DFT results

Calculations on a (110)-oriented surface of cubic MoOS in F4̄3m, No. 216 (5.9 Å thick) with HSE06 hybrid DFT yield a calculated Eg of 0.0 eV.

With rev-vdW-DF2, we obtain for a 2D form of orthorhombic NiTiO₂Br₂ in Pmm2, No. 25 (2-layer slab) a magnetization M of 0.3 μ_B/atom.

With DFT (PBEsol), we obtain for a (100)-oriented surface of CrB-type CaSi (6.7 Å thick) an average nearest-neighbor distance of 2.713 Å, a distance between the top and bottom atomic planes of the slab of 4.363 Å and a smallest interatomic separation of 2.365 Å.

With r2SCAN meta-GGA, we obtain for a (101̄0)-oriented surface of hexagonal LaY in P6₃/mmc, No. 194 (9.6 Å thick) a WF of 3.2 eV.

With DFT (PBEsol), we obtain for GaAlAsSb in R3m a lattice parameter along the a axis of 4.188 Å and a lattice parameter c of 20.53 Å.

With DFT (PBEsol), we obtain for a neutral Co interstitial in CoZnTe2 in P-4m2 (under +3% of biaxial strain in the (001) plane, 32-atom cell) (remark: doubtful: the moment doesn't fit the electron count, so bands are partly filled on this k-mesh) a total magnetic moment per cell of 2.007 Bohr magnetons and a maximum site-projected spin moment of 1.686 Bohr magnetons.

With DFT-LDA, we obtain for a 2D form of trigonal CrPCl in P3m1, No. 156 (1-layer slab) (remark: doubtful) an IP of 6.1 eV.

With EAM (force field), we obtain for a (100)-oriented surface of orthorhombic CoFe in Cmmm, No. 65 (4.2 Å thick) a surface energy σ of 2.0 J/m².

Calculations on a (010)-oriented surface of orthorhombic W₃MoSi₈ in Cmmm, No. 65 (7.9 Å thick) with DFT (PBE) yield a surface energy σ of 2.4 J/m².

Calculations on monoclinic Sn₂Si₂Ge₃C in Cm, No. 8 with DFT (PBE) yield a lattice parameter along the a axis of 14.81 Å, a length of lattice vector b of 3.882 Å, a lattice parameter c of 6.950 Å, a crystallographic density Dx of 4.917 g/cm3, an average nearest-neighbor distance of 2.293 Å and an angle between the a and c axes of the conventional cell of 117.7 degrees.

With DFT (PBEsol), we obtain for Cl substituting for N in Zr2CN in R-3m (1 in 7) a N(E) within ~0.4 eV of EF of 0.264 states/eV per atom.

With DFT (PBE), we obtain for trigonal CsRbZrF₆ in P3m1, No. 156 a ΔEf of -3.4 eV atom⁻¹.